Computed values

Crystal; Space group; System; Theory; Remark; Result
GaAl₃N₃As; P3m1; V(As)[0], 32-site supercell; r2SCAN+SOC; -; density of states within about 0.4 eV of the Fermi energy 0.132 states/eV per atom
Ag₃In₅Sn; Cm; -; LDA; -; density of states within about 0.4 eV of the Fermi energy 0.401 states/eV per atom
BeZnTe₂ (010) surface; Cm; thickness t = 4.1 Å; PBEsol+D3(BJ); -; electron affinity (EA) 2.71 eV
IrCo₃Ni₂ (112̄0) surface; P3m1; thickness t = 3.8 Å; LDA; -; "density of states within about 0.2 eV of the Fermi energy 1.737 states/eV per atom; DOS spin polarization near E_F -46.43 %; maximum local spin moment 1.896 μB"
Ba₂RuInO₆; Fm3̄m; N(O), sublattice concentration 1/18; r2SCAN+D3(BJ); not the ground state; "computed maximum gap around the Fermi energy 0.357 eV; computed HOMO-LUMO gap 0.357 eV"
BaPdAs; -; thin (112̄0)-oriented layer, ~9 Å thick, outermost Pd replaced by Pt; HSE06; -; computed E_g 0.00 eV
Bi₂PbSnO₆; R3; -; vdW-DF; -; m_e* 0.94 mₑ
ordered In₀.₅Ga₀.₅S (100) surface; P2₁/m; thickness t = 12.7 Å; HSE06; -; "mean distance to the closest neighbouring atom 2.363 Å; film thickness (nucleus to nucleus) 10.57 Å; separation of the closest pair of atoms 2.180 Å"
Fe₂Al (100) surface; I4/mmm; thickness t = 4.3 Å; r2SCAN+rVV10; -; magnetic moment per atom 1.90 μB/atom
Ca₃Ag₂Zn; Cmmm; -; rev-vdW-DF2; -; density of states within about 0.2 eV of the Fermi energy 0.784 states/eV per atom
Ba₂HgAsSb; P2₁/m; -; HSE12s; -; computed minimum direct band gap 0.754 eV
ordered Mg₀.₅Zn₀.₅S₀.₆₂₅Te₀.₃₇₅; P3m1; Br(S) (site 3 of 5), sublattice concentration 1/15; PBEsol; -; substitution energy E_sub 1.03 eV
rock-salt radium oxide (110) surface; -; thickness t = 16.0 Å; N12-SX; -; computed minimum direct band gap 2.176 eV
Rh₃CuAl₄; Pmmm; Al(Cu)[0], 32-site supercell; HISS; -; density of states within about 0.4 eV of the Fermi energy 0.228 states/eV per atom
CaPt3P; I4mm; neutral P interstitial, 25-atom cell, from the pure elements; r2SCAN; doubtful: the cell, or its vacuum, may be too small for this result; defect formation energy 2.03 eV
rhombohedral Sb2Te3; R-3m; Mn substituting for Sb, 1 in 14; PBEsol+DMFT; -; "maximum PM-phase persistent d-shell moment 4.718 μB; maximum equal-time d-shell moment 4.751 μB"